According to ωB97M-V//ωB97X-D3(BJ), the gas-phase dissociation AlCl(NEt2)⁻ → Al(NEt2) + Cl⁻ (remark: not checked against measurements) has an energy change on dissociation at 0 K of 1.49 eV.
At the ωB97M-V//ωB97X-D3(BJ) level, the gas-phase dissociation InMe2(OMe)⁺ → InMe2 + OCH3⁺ (rearranged) (remark: not checked against measurements) shows an energy change on dissociation at 0 K of 2.29 eV.
According to ωB97M-V//ωB97X-D3(BJ), the breakup of free TeH(NCO)⁺ into the NCO⁺ fragment ion and its neutral partner TeH (remark: not checked against measurements) has an energy change on dissociation at 0 K of 5.29 eV.
At the ωB97M-V//ωB97X-D3(BJ) level, the gas-phase dissociation WSF⁺ → WF + S⁺ (remark: not checked against measurements) shows an energy change on dissociation at 0 K of 7.49 eV.
At the ωB97M-V//ωB97X-D3(BJ) level, the gas-phase dissociation MoMeCl2⁺ → MoMeCl + Cl⁺ (remark: not checked against measurements) shows an energy change on dissociation at 0 K of 8.60 eV.
According to ωB97M-V//ωB97X-D3(BJ), gas-phase elimination of atomic fluorine from PtF<sub>4</sub>⁺ yielding PtF<sub>3</sub>⁺ (remark: not checked against measurements; a ground state's spin is unsure) has an energy change on dissociation at 0 K of 1.84 eV.
At the ωB97M-V//ωB97X-D3(BJ) level, the gas-phase dissociation ScCl2(SMe)⁺ → ScCl2⁺ + SMe (remark: not checked against measurements) shows an energy change on dissociation at 0 K of 1.87 eV.
According to ωB97M-V//ωB97X-D3(BJ), the gas-phase dissociation Ge(OEt)⁺ → Ge + OEt⁺ (rearranged) (remark: not checked against measurements; an atom's spin-orbit lowering may be too small) has an energy change on dissociation at 0 K of 3.57 eV.
At the ωB97M-V//ωB97X-D3(BJ) level, the gas-phase dissociation MeCH=NH⁺ → HCNH + CH3⁺ (parent molecule: ethanimine) (remark: not checked against measurements) shows an energy change on dissociation at 0 K of 4.19 eV.
According to ωB97M-V//ωB97X-D3(BJ), gas-phase elimination of atomic fluorine from TiFCl⁺ yielding TiCl⁺ (remark: not checked against measurements) has an energy change on dissociation at 0 K of 5.32 eV.
At the ωB97M-V//ωB97X-D3(BJ) level, the gas-phase dissociation ZrCl4(NH3)⁺ → ZrCl3(NH3) + Cl⁺ (remark: not checked against measurements) shows an energy change on dissociation at 0 K of 7.70 eV.
According to ωB97M-V//ωB97X-D3(BJ), the gas-phase dissociation InBr3(C2H4)⁻ → InBr2(C2H4)⁻ + Br (remark: not checked against measurements) has an energy change on dissociation at 0 K of 2.14 eV.
At the ωB97M-V//ωB97X-D3(BJ) level, the gas-phase dissociation Cu(O2CH)⁺ → Cu + O2CH⁺ (rearranged) (remark: not checked against measurements; the double hybrid and the other functionals disagree) shows an energy change on dissociation at 0 K of 2.14 eV.
At the ωB97M-V//ωB97X-D3(BJ) level, AlH<sub>2</sub>Cl⁻(g) → AlH<sub>2</sub>⁻(g) + Cl(g) (remark: not checked against measurements) shows an energy change on dissociation at 0 K of 4.59 eV.
According to ωB97M-V//ωB97X-D3(BJ), the gas-phase dissociation YH(OMe)2⁺ (rearranged) → YH(OMe)⁺ + OCH3 (remark: not checked against measurements) has an energy change on dissociation at 0 K of 3.22 eV.
According to ωB97M-V//ωB97X-D3(BJ), SnCl<sub>3</sub>(OSiH<sub>3</sub>)⁻(g) → SnCl<sub>2</sub>(OSiH<sub>3</sub>)⁻(g) + Cl(g) (remark: not checked against measurements) has an energy change on dissociation at 0 K of 1.94 eV.